{"compound": "RbSiH3", "space_group": "P21/m", "system": "(100) surface, 13.8 Å film", "method": "r2SCAN+D3(BJ)", "E_vac − E_CBM [eV]": 1.96}
{"compound": "Ge2NbO6Y", "space_group": "No. 38", "method": "SevenNet-l3i5+D3(BJ) (machine-learned potential)", "remark": "without LO-TO splitting", "highest Γ-point phonon frequency [cm^-1]": 762}
{"compound": "ZrTa3Pt2Ge4", "space_group": "Cm", "method": "r2SCAN", "ρ_calc [g cm⁻³]": 12.96, "avg. NN distance rNN [Å]": 2.551, "lattice parameter a [Å]": 10.58, "b [Å]": 3.696, "c-axis lattice parameter [Å]": 9.730, "β (conventional cell) [°]": 117.7}
{"compound": "Ba2ScRuO6", "space_group": "Fm-3m", "system": "neutral O vacancy, 30-atom cell, from the pure elements", "method": "PBEsol", "remark": "not the ground state", "defect formation energy [eV]": 3.80}
{"compound": "Sn2Se3", "space_group": "R-3m", "system": "neutral Sn interstitial, 35-atom cell", "method": "rVV10", "N(E) within ~0.4 eV of EF [states/eV per atom]": 0.494}
{"compound": "Cr4Ru(100) slab", "space_group": "No. 87", "system": "9.6 Å film", "method": "r2SCAN", "avg. NN distance rNN [Å]": 2.380, "separation of the film's two opposite outermost atomic planes [Å]": 8.521, "shortest interatomic distance d_min [Å]": 2.277}
{"compound": "CaGa2Al2", "space_group": "P4/nmm", "system": "(100) surface, 8.6 Å film", "method": "MGGAC", "vacuum work function [eV]": 4.03}
{"compound": "Pd5Si", "space_group": "No. 63", "system": "neutral Si vacancy defect (VSi), 36-atom cell", "method": "r2SCAN", "mean radial shift ⟨Δr⟩ of the defect's first neighbours (negative if inward) [Å]": 0.001, "largest displacement of a host atom [Å]": 0.197}
{"compound": "IrO6RhSr", "space_group": "No. 149", "system": "neutral H interstitial (H_{i}), 27-atom cell, from the pure elements", "method": "SevenNet-0 (machine-learned potential)", "defect formation energy [eV]": -1.22}
{"compound": "PbSSeSn", "space_group": "No. 8", "system": "As replacing Se (AsSe) (next to 2 Pb and 3 Sn), 1 in 6", "method": "HSE06", "calculated largest spacing between adjacent energy levels near the Fermi level [eV]": 0.722, "calculated HOMO-LUMO gap [eV]": 0.000}
{"compound": "Pb3Si4Zn5", "space_group": "No. 215", "method": "PBEsol", "atomic volume [Å^3/atom]": 21.4}
{"compound": "Hf5NbN6", "space_group": "R32", "method": "MS-B86bl", "N(E) within ~0.4 eV of EF [states/eV per atom]": 0.275}
{"compound": "MnSb3Zr5", "space_group": "No. 193", "system": "Ti replacing Zr (TiZr) (8-fold site), 1 in 20", "method": "HSE06", "remark": "doubtful", "substitution energy E_sub [eV]": 0.52}
{"compound": "C2Ge5Si5", "space_group": "No. 1", "system": "neutral Ge vacancy defect (VGe) (site 4 of 5), 24-atom cell", "method": "PBEsol", "N(E) within ~0.4 eV of EF [states/eV per atom]": 0.218}
{"compound": "GeSi2Ti6(10-10) slab", "space_group": "No. 189", "system": "17.8 Å film", "method": "HSE06", "calculated band gap [eV]": 0.00}
{"compound": "Y2PbTe4", "space_group": "C2/m", "system": "(001) surface, 6.8 Å film", "method": "BEEF-vdW", "ionization energy [eV]": 5.66}